rev-vdW-DF2 run on Ir(CH2CHCHCH2)Cp adsorbed on Ir(111) (remark: this method missed its lab check on binding energies) finished: Gibbs adsorption energy within the harmonic approximation at 200 °C and 10 Pa = 0.35 eV, Gibbs adsorption energy within the harmonic approximation at 300 °C and 10 Pa = 0.64 eV, Gibbs adsorption energy within the harmonic approximation at 400 °C and 10 Pa = 0.92 eV
r2SCAN + Boltzmann transport with a constant mean free path run on LiLuSn [P63mc], structure optimized with r2SCAN (remark: this method missed its lab check; the bands' parts of the mean Hall coefficient nearly cancel, so unequal scattering could change even its sign) finished: effective carrier density derived from the magnitude of the averaged Hall coefficient at 295 K = 9.73 ×10²² cm⁻³, Hall mobility μ_H at 295 K per nanometer of mean free path = 0.121 cm²/Vs
DFT-LDA run on an antiparallel bilayer of SnSe2 sliding from AbC AcB to AbC BaC stacking, under a vertical pressure of 4 GPa, sites lettered from the bottom, anions in capitals (remark: not checked against measurements) finished: lattice parameter fixed to that of the isolated monolayer = 3.771 Å, change in electrostatic potential difference across the slab (vacuum above minus vacuum below) = -128.5 mV, magnitude of ΔP_2D/2 on switching (out-of-plane dipole per unit area) = 0.569 pC/m, interlayer sliding barrier = 74.69 meV per unit cell, sliding energy barrier per unit area = 6.064 meV Å⁻², peak shear stress between the layers = 1396 MPa
r2SCAN meta-GGA run on heavily doped Ge (Fd-3m) with Sn substituting for 1.56% of the host atoms (6.8×10²⁰ cm⁻³), neutral dopants in a periodic supercell, undoped r2SCAN lattice parameters, without SOC, CBM taken at L (remark: not checked against measurements; other states lie between the host-like edges) finished: calculated gap between occupied and unoccupied bands of the doped supercell at the sampled k-points = 0.359 eV
r2SCAN meta-GGA run on monoclinic HfO2, N_i-Sn_Hf pair, charge -1, at a 3-fold site of O, C1 symmetry, atom: the defect's N, with 1 O, 1 Sn and 2 Hf as neighbours finished: ω_E (stiffest axis, all other atoms clamped) = 826 cm⁻¹, middle principal Einstein frequency of the atom with the rest of the lattice held fixed = 607 cm⁻¹, ν̃_E (softest axis, all other atoms fixed) = 496 cm⁻¹
r2SCAN+rVV10 run on lone lithium atom on a free-standing one-layer 1T-HfSe2 membrane with one missing Se atom in the top face, binding site reached from above the sheet finished: Bader charge of Li = 0.91 e, shortest Li–Hf interatomic distance = 3.33 Å
LC-ωPBE-D3(BJ)/SMD//B3LYP-D4 run on Si-O bond breaking by NH3(aq) in SiO2 modeled as a SiF3-OSiH3 cluster, with 3 extra explicit water molecules and 1 M etchant, via an associative route other than the lowest route identified (remark: this method missed its lab check; rough, as a constrained structure stands in for a saddle) finished: ΔG‡(25 °C, largest rise from reactants or any earlier minimum) = 85.5 kJ/mol
r2SCAN+rVV10 on r2SCAN geometries run on an extra Zn atom in borosilicate glass with four B to 15 Si, mean over cells' lowest sites (remark: not checked against measurements; the glass is a bond-switching model) finished: (+2/+1) level relative to the valence band maximum = 2.20 eV, (+1/0) level relative to the valence band maximum = 2.31 eV